Crystal, System, Method, Remark, Result
wurtzite aluminum nitride, "substitutional Sr impurity at the Al site, charge +2, spin 3/2, about Cs symmetry, nucleus: Al with 4 N at 1.85 to 1.94 Å, 1.94 Å from the atom with the most spin, mean of 2 alike", PBEsol on HSE06 geometries, the ground state is unsure, quadrupole coupling constant C_Q(²⁷Al) 8.33 MHz; site spin magnetisation (Voronoi-cell integration) 0.002 electrons
amorphous In-Ga-O with In:Ga = 2:1, "O atom (bonded to 4 In; 3.49 Å from the defect) at interstitial H (charge -1; as a hydroxyl; nearest metals In at 2.5 Å, In at 2.6 Å, In at 2.7 Å, Ga at 2.8 Å and Ga at 3.1 Å)", LAK on r2SCAN geometries, "such values missed their lab check; a learned potential made the glass; metals trap two of the electrons, and in HSE06 such forms are almost never as stable as charge +1; includes a lasting rearrangement of the glass", ¹⁷O NMR quadrupolar coupling parameter C_Q -2.16 MHz